{"compound": "Mg6Zn7InTe7Se7", "space_group": "R3", "method": "HSEsol", "ρ_calc [g/cm3]": 4.69, "E_compound − E_competing phases [meV atom⁻¹]": 67}
{"compound": "Mg7Ge9O24", "space_group": "P1", "method": "r2SCAN meta-GGA", "ρ_calc [g/cm3]": 4.36, "E_compound − E_competing phases [meV atom⁻¹]": 41, "cohesive energy per atom [eV/atom]": 5.10}
{"compound": "Ta3Co2Hg2", "space_group": "I4/mmm", "method": "r2SCAN meta-GGA", "ρ_calc [g/cm3]": 15.00, "E_compound − E_competing phases [meV atom⁻¹]": 189, "cohesive energy per atom [eV/atom]": 4.84, "DOS(E_F) [per eV per atom]": 0.54}
{"compound": "Mo3GaSi5", "space_group": "C2", "method": "r2SCAN meta-GGA", "ρ_calc [g/cm3]": 6.76, "E_compound − E_competing phases [meV atom⁻¹]": 20, "cohesive energy per atom [eV/atom]": 5.18, "DOS(E_F) [per eV per atom]": 0.28}
{"compound": "TaAg6Al2", "space_group": "I4/mmm", "method": "r2SCAN meta-GGA", "ρ_calc [g/cm3]": 9.68, "E_compound − E_competing phases [meV atom⁻¹]": 33, "cohesive energy per atom [eV/atom]": 3.67, "DOS(E_F) [per eV per atom]": 0.27}
{"compound": "Pt2CuGa", "space_group": "Cmcm", "system": "NM calculation", "method": "r2SCAN meta-GGA", "ρ_calc [g/cm3]": 15.61, "cohesive energy per atom [eV/atom]": 5.03, "DOS(E_F) [per eV per atom]": 0.241}
{"compound": "MgNiSi", "space_group": "P63mc", "method": "r2SCAN meta-GGA", "ρ_calc [g/cm3]": 4.43, "E_compound − E_competing phases [meV atom⁻¹]": 135, "cohesive energy per atom [eV/atom]": 3.97, "DOS(E_F) [per eV per atom]": 0.38}
{"compound": "HfMoCo2Si2", "space_group": "P21/m", "method": "r2SCAN+rVV10", "ρ_calc [g/cm3]": 9.43, "E_compound − E_competing phases [meV atom⁻¹]": -5, "cohesive energy per atom [eV/atom]": 6.02, "DOS(E_F) [per eV per atom]": 0.47}
{"compound": "silver tungsten sulfide (Ag2WS4)", "space_group": "I-42m", "method": "r2SCAN+rVV10", "ρ_calc [g/cm3]": 5.23, "cohesive energy per atom [eV/atom]": 4.21}
{"compound": "ZnBe3Se4", "space_group": "C2", "method": "r2SCAN+rVV10", "ρ_calc [g/cm3]": 4.64, "E_compound − E_competing phases [meV atom⁻¹]": 10, "cohesive energy per atom [eV/atom]": 3.92}
{"compound": "V2O5", "space_group": "P-3m1", "system": "no spin", "method": "r2SCAN meta-GGA", "ρ_calc [g/cm3]": 2.25, "cohesive energy per atom [eV/atom]": 5.78, "observed": "V2O5 (orthorhombic, Pmmn): density 3.35 g/cm³ (theoretical density), cohesive energy 3802 kJ/mol (atomization energy at 0 K)"}
{"compound": "La3B3N", "space_group": "P-1", "method": "DFT (PBEsol)", "ρ_calc [g/cm3]": 5.96, "E_compound − E_competing phases [meV atom⁻¹]": 77, "DOS(E_F) [per eV per atom]": 0.52}
{"compound": "Cs2La2AsS2", "space_group": "R-3m", "method": "optB86b-vdW", "ρ_calc [g/cm3]": 4.29, "E_compound − E_competing phases [meV atom⁻¹]": 29, "DOS(E_F) [per eV per atom]": 0.34}
{"compound": "Li2Mg2Hf3N6", "space_group": "R-3m", "method": "r2SCAN meta-GGA", "ρ_calc [g/cm3]": 8.14, "E_compound − E_competing phases [meV atom⁻¹]": 11, "cohesive energy per atom [eV/atom]": 5.73}
{"compound": "Hf9Si8N16", "space_group": "P63/mcm", "method": "r2SCAN meta-GGA", "ρ_calc [g/cm3]": 8.30, "E_compound − E_competing phases [meV atom⁻¹]": 120, "cohesive energy per atom [eV/atom]": 6.60, "DOS(E_F) [per eV per atom]": 0.08}
{"compound": "perovskite strontium germanate", "method": "r2SCAN meta-GGA", "ρ_calc [g/cm3]": 6.29, "E_compound − E_competing phases [meV atom⁻¹]": 84, "cohesive energy per atom [eV/atom]": 5.28, "observed": "SrGeO3 (triclinic, P-1): density 4.47 g/cm³ (direct density measurement)"}
{"compound": "Cu57S8", "space_group": "P4mm", "method": "r2SCAN+rVV10", "ρ_calc [g/cm3]": 7.80, "E_compound − E_competing phases [meV atom⁻¹]": 44, "cohesive energy per atom [eV/atom]": 4.03, "DOS(E_F) [per eV per atom]": 0.42}
{"compound": "LiTiVO4", "space_group": "Imma", "method": "r2SCAN meta-GGA", "ρ_calc [g/cm3]": 3.91, "cohesive energy per atom [eV/atom]": 6.08}
{"compound": "FeW4(N3)23NF", "space_group": "P1", "method": "r2SCAN+rVV10", "ρ_calc [g/cm3]": 2.75, "E_compound − E_competing phases [meV atom⁻¹]": 664, "cohesive energy per atom [eV/atom]": 4.44}
{"compound": "AgMg23Cd7InO32", "space_group": "Cm", "method": "r2SCANh", "ρ_calc [g/cm3]": 4.21}
{"compound": "NaLi3O2", "space_group": "Ia-3", "method": "r2SCAN meta-GGA", "ρ_calc [g/cm3]": 2.15, "E_compound − E_competing phases [meV atom⁻¹]": 74, "cohesive energy per atom [eV/atom]": 3.67}
{"compound": "Sc4SbTe3", "space_group": "I4/mmm", "method": "r2SCAN+rVV10", "ρ_calc [g/cm3]": 5.65, "E_compound − E_competing phases [meV atom⁻¹]": 50, "cohesive energy per atom [eV/atom]": 4.67, "DOS(E_F) [per eV per atom]": 0.58}
{"compound": "copper indium diselenide (CuInSe2)", "space_group": "C2/c", "method": "r2SCAN+rVV10", "ρ_calc [g/cm3]": 5.63, "E_compound − E_competing phases [meV atom⁻¹]": 81, "cohesive energy per atom [eV/atom]": 3.50, "observed": "CuInSe2 (I-42d): cohesive energy 3.239 eV per atom (heat of atomization); CuInSe2 (chalcopyrite, I-42d): density 5.77 g/cm³"}
{"compound": "AgAl4O7", "space_group": "C2/m", "method": "DFT (PBEsol)", "ρ_calc [g/cm3]": 4.35, "E_compound − E_competing phases [meV atom⁻¹]": 83}